Simulation summary

| formula | case | method | mode kinetic energy fraction on the defect P | fraction of the mode's kinetic energy on a Mn atom 2.14 Å from the defect's P atom | inclination to the c axis of the motion of the phosphorus atom in the defect [°] |
|---|---|---|---|---|---|
| wurtzite gallium mononitride | Mn–P complex (MnGa–PN), charge +2, C3v symmetry, local vibrational mode: the highest of 2, mainly a stretch of Mn-P, in a phonon gap | r²SCAN | 0.66 | 0.26 | 1 |